Simulation summary

1. low-density amorphous SiO2, one HCl molecule, lowest-energy interstitial site of one cell, centre 3.28 Å from the nearest pristine host atom, shortest contact with the host H···O 2.03 Å, static configuration: r²SCAN+rVV10 (remark: the glass is a bond-switching model) guest harm. vib. freq. (highest, glass fixed) 2790 cm⁻¹, guest harm. vib. freq. (2nd highest, glass fixed) 390 cm⁻¹, guest harm. vib. freq. (3rd highest, glass fixed) 320 cm⁻¹, guest harm. vib. freq. (4th highest, glass fixed) 90 cm⁻¹, guest harm. vib. freq. (5th highest, glass fixed) 70 cm⁻¹, guest harm. vib. freq. (6th highest, glass fixed) 50 cm⁻¹